First-principles data

Task: estimate the ωB97X-D3(BJ) result for the pre-abstraction complex for RuCl4 + CH3 → RuCl3 + CH3Cl (gas phase) (doublet).
Answer: additional inter-reactant Ru–C bond distance 2.01 Å, Mayer bond index of the additional Ru–C bond joining the two reactants 1.03, Hirshfeld charge of the first reactant fragment -0.07 e and excess of spin-up over spin-down electrons on the first reactant's atoms 1.03